Task: estimate the RPBE result for the (0001) face of Y-Co-Ga compound Y2Co3Ga (space group R-3m).
Answer: adsorption energy of N by RPBE -1.54 eV

Q: What does HSE06+D3 give for chalcopyrite MnSnAs2?
A: The largest atomic moment is 4.27 μB, the magnetisation is 0.00 T and the lead of parallel spins over the best other order is -71 meV per magnetic atom.

Q: What does r²SCAN give for the (311) face of Co-Mn-Sn compound Co2MnSn (space group Fm-3m)?
A: The surface energy is 1.72 J/m2.

Q: What does r²SCAN give for the indium niobium molybdenum oxide InNbMoO7 (space group P21/m)?
A: The electronic permittivity by r2SCAN is 4.92.

Task: estimate the PBEsol result for Ti14W4B4C17 (space group R-3m).
Answer: energy of formation -0.71 eV/atom

Q: What does r²SCAN+rVV10 give for the magnesium zinc beryllium telluride MgZn2Be3Te6 (space group I-42d)?
A: The bulk modulus is 53 GPa.

Q: What does r²SCAN+rVV10 give for K4SiSe2S2 (space group P21212)?
A: The volume is 30.0 Å³/atom.

Q: What does the study of doping limits (r²SCAN+rVV10, against HSE06's band edges) give for PbBiO2(NO3) (space group C2221)?
A: The n-type doping limit below the conduction-band bottom is 1.60 eV.

Task: estimate the r²SCAN result for the (011) surface of Ba24HgHf5O34(O2) (space group P1) (remark: may be polar).
Answer: surface energy 0.79 J/m2

Task: estimate the r²SCAN+rVV10 result for BiIn2O2F5 (space group Pnma).
Answer: volume 13.6 Å³/atom

Task: estimate the r²SCAN+rVV10 result for NaAlSiTeSe2S (space group P1).
Answer: density 3.45 g/cm³, energy above competing phases 24 meV/atom and cohesive energy 3.82 eV/atom

Q: What does RPBE give for the (0001) face of nickel aluminum silicide Ni3Al2Si3 (space group R-3m)?
A: The adsorption energy of OH by RPBE is -1.33 eV.